First-principles data

MoOBr2 (C2/m), at 2 GPa by rev-vdW-DF2 => N(E) within ~0.2 eV of E$_F$ 0.389 states/eV per atom
W$_7$Si (Fmmm) by SOGGA11 => N(E) within ~0.2 eV of E$_F$ 0.480 states/eV per atom
C$_2$H$_8$ClN$_5$O (P$\bar{1}$), under 2 GPa pressure by HSE06+D3 => unit-cell parameter a 5.915 angstrom, lattice parameter b 5.991 angstrom, lattice parameter c 8.603 angstrom, ρ 1.738 g/cm3, avg. NN distance r$_{NN}$ 1.135 angstrom, minimum distance from O to its nearest neighbors 0.975 angstrom
Ir$_4$Al$_5$ (P$\bar{1}$) by HSE12s+SOC => N(E) within ~0.2 eV of E$_F$ 0.165 states/eV per atom
Rb2MnFeC6N6 (Fm-3m), on the lattice of Cs2MnFeC6N6 by PBEsol => computed E$_g$ 0.00 eV
La$_2$Cu$_2$Au$_3$ (C2/m), under 3 GPa pressure by r2SCAN => optical reflectivity at a wavelength of 589 nm 54.15 %, n(589 nm) 2.631, k (589 nm) 3.125, n(193 nm) 1.359, k (193 nm) 1.953
FeRh$_5$Ni$_2$ (I4/mmm) by r2SCAN => ρ 11.02 g/cm3, avg. NN distance r$_{NN}$ 2.599 angstrom, unit-cell parameter a 3.750 angstrom, lattice parameter c 14.74 angstrom, mean distance between the iron site and the 12 closest atoms 2.664 angstrom
Ca$_5$Pb$_4$Al (P4/mmm), under 2 GPa pressure by HSE06 => V/N 27.8 A^3/atom